formula; theory; remark; result
Hf/SiO2 interface; r²SCAN with HSE06 band edges; "a learned potential made the glass; doubtful"; barrier height ΦBp 5.528 eV
Co3Hf/HfSiO4 interface; r²SCAN with HSE06 band edges; "a learned potential made the glass; doubtful"; barrier height ΦBp 4.616 eV
Ti0.8Si0.2O1.71N0.19 in contact with GaN; r²SCAN with hybrid band edges; a learned potential made the glass; VBO (semiconductor − the insulator) 0.765 eV
La0.9Be0.1O0.88N0.38 in contact with GaN; r²SCAN with hybrid band edges; a learned potential made the glass; VBO (semiconductor − the insulator) -0.914 eV
crystalline IrOs/ZrO2 interface, with 2 interfacial O atoms per nm²; r²SCAN with HSE06 band edges; "a learned potential made the glass; doubtful"; barrier height ΦBp 2.997 eV
Lu0.6Si0.4O1.7 in contact with GaN; r²SCAN with hybrid band edges; a learned potential made the glass; VBO (semiconductor − the insulator) 1.288 eV
largely disordered BaNi on amorphous ZrO2; r²SCAN with HSE06 band edges; "a learned potential made the glass; doubtful"; barrier height ΦBp 4.453 eV
amorphous Sr2Y2O5 on GaN; r²SCAN with hybrid band edges; a learned potential made the glass; VBO (semiconductor − the insulator) 0.497 eV
crystalline MoWN2 on amorphous ZrO2 with 4.5 O/nm² between them; r²SCAN with HSE06 band edges; "a learned potential made the glass; doubtful"; barrier height ΦBp 3.351 eV
Ta3Lu/HfO2 interface; r²SCAN with HSE06 band edges; "a learned potential made the glass; doubtful"; barrier height ΦBp 4.441 eV
largely disordered Tl/HfSiO4 interface, with 2 interfacial O atoms per nm²; r²SCAN with HSE06 band edges; "a learned potential made the glass; doubtful"; barrier height ΦBp 3.833 eV
Hf0.5Si0.5O1.22N0.52 in contact with 4H-SiC; r²SCAN with hybrid band edges; a learned potential made the glass; VBO (semiconductor − the insulator) 1.347 eV